When the reaction W((CH3)3CN)2(N(CH3)2)2(g) + 6 H2O2(g) → W(s) + 12 CO(g) + 21 H2(g) + 2 N2(g) is calculated with rev-vdW-DF2 (remark: this method missed its lab check, putting depositions too far uphill), the ΔE_rxn (electronic) is 5.64 eV, the Gibbs free energy change at 200 °C for gaseous reactants and products each at 1 bar is -17.17 eV, the Gibbs free energy change at 300 °C for gaseous reactants and products each at 1 bar is -20.89 eV and the Gibbs free energy change at 400 °C for gaseous reactants and products each at 1 bar is -24.63 eV.